compound	symmetry	theory	result
InAlGaScN4	Pm, No. 6	DFT (PBEsol)	highest Gamma-point phonon wavenumber of the calculated cell 685.2 1/cm; enthalpy of mixing ΔH_mix from the Pm end members ScGaAl2N4 and ScGaIn2N4 44.92 meV atom⁻¹
TiHfSr4O8	Cmmm, No. 65	SevenNet-0 (machine-learned potential)	highest Gamma-point phonon wavenumber of the calculated cell 797.4 1/cm; enthalpy of mixing ΔH_mix from the I4/mmm end members Sr2TiO4 and Sr2HfO4 3.727 meV atom⁻¹
TaTiNb22	C2/m	PET-OMat-S (machine-learned potential)	highest Gamma-point phonon wavenumber of the calculated cell 214.6 1/cm; enthalpy of mixing ΔH_mix from the Cmmm end members TiNb11 and TaNb11 -0.336 meV atom⁻¹
Lu4C3	I-43d, No. 220	DFT (PBEsol)	highest Gamma-point phonon wavenumber of the calculated cell 554.1 1/cm; isotropic Poisson ratio (VRH) 0.304; v_L (polycrystal) 3.805 km s⁻¹; S-wave velocity of the polycrystalline material 2.021 km s⁻¹; Debye temperature from elastic wave velocities 271.4 K
Cr4Cd2SrBaO16	P-4m2, No. 115	PET-MAD-S 1.6 (machine-learned potential)	highest Gamma-point phonon wavenumber of the calculated cell 982.2 1/cm
lithium sodium carbonate (NaLiCO3)	P63/mmc, No. 194	DFT (PBEsol)	highest Gamma-point phonon wavenumber of the calculated cell 1460 1/cm
Pt2Ni5CoFe6	Amm2, No. 38	SevenNet-0 (machine-learned potential)	highest Gamma-point phonon wavenumber of the calculated cell 245.8 1/cm
Pd2Ni2PtZr	Imm2, No. 44	SevenNet-l3i5 (machine-learned potential)	highest Gamma-point phonon wavenumber of the calculated cell 316.0 1/cm
W2S5O	C2/m, No. 12	DFT (PBEsol)	highest Gamma-point phonon wavenumber of the calculated cell 726.9 1/cm
Sn4Cd4SeS5Te2	I4mm, No. 107	SevenNet-l3i5 (machine-learned potential)	highest Gamma-point phonon wavenumber of the calculated cell 242.3 1/cm
InAg2CuP2O8	C2/m, No. 12	MACE-MPA-0 (machine-learned potential)	highest Gamma-point phonon wavenumber of the calculated cell 1039 1/cm
BaMoWO6	P312	PET-OMat-S (machine-learned potential)	highest Gamma-point phonon wavenumber of the calculated cell 726.5 1/cm
Bi3SnAsS7	Cm, No. 8	PET-MAD-S 1.6 (machine-learned potential)	highest Gamma-point phonon wavenumber of the calculated cell 352.9 1/cm
PdTi3Pt4Si2Ge2	I4mm, No. 107	PET-OMat-S (machine-learned potential)	highest Gamma-point phonon wavenumber of the calculated cell 400.0 1/cm; enthalpy of mixing ΔH_mix from the P4mm end members Pt2Pd2SiGe and Pt2Ti2SiGe 28.74 meV atom⁻¹
K2SiF2Br2Cl2	Fmmm, No. 69	DFT (PBEsol)	highest Gamma-point phonon wavenumber of the calculated cell 845.3 1/cm
HgAu2SiSTe2Se	Cm, No. 8	PET-OMat-S (machine-learned potential)	highest Gamma-point phonon wavenumber of the calculated cell 466.0 1/cm
Al12W3Ta	Immm, No. 71	PET-OMAD-S (machine-learned potential)	highest Gamma-point phonon wavenumber of the calculated cell 406.0 1/cm; enthalpy of mixing ΔH_mix from the I4/mmm end members TaAl3 and WAl3 -4.597 meV atom⁻¹
Lu4YLaN6	C2, No. 5	DFT (PBEsol)	highest Gamma-point phonon wavenumber of the calculated cell 572.9 1/cm
Zn6Mg2Cs2As3P3	C2, No. 5	SevenNet-l3i5 (machine-learned potential)	highest Gamma-point phonon wavenumber of the calculated cell 303.2 1/cm; enthalpy of mixing ΔH_mix from the Pmm2 end members CsMgZn3As3 and CsMgZn3P3 -2.758 meV atom⁻¹
GaAgSeSO8	Cm, No. 8	DFT (PBEsol)	highest Gamma-point phonon wavenumber of the calculated cell 1175 1/cm
Cu2PbSr3O6	C2, No. 5	MACE-MPA-0 (machine-learned potential)	highest Gamma-point phonon wavenumber of the calculated cell 476.8 1/cm
NaLi3C4N4	Pm	PET-OMat-S+D3(BJ) (machine-learned potential)	highest Gamma-point phonon wavenumber of the calculated cell 2150 1/cm; enthalpy of mixing ΔH_mix from the Pnma end members LiCN and NaCN 7.397 meV atom⁻¹
Zn11CaBa2	Immm, No. 71	DFT (r2SCAN)	highest Gamma-point phonon wavenumber of the calculated cell 212.4 1/cm; isotropic Poisson ratio (VRH) 0.297; v_L (polycrystal) 3.549 km s⁻¹; S-wave velocity of the polycrystalline material 1.906 km s⁻¹; Debye temperature from elastic wave velocities 226.6 K
Pd12Al3Cd	Im-3m	PET-OMat-S (machine-learned potential)	highest Gamma-point phonon wavenumber of the calculated cell 217.9 1/cm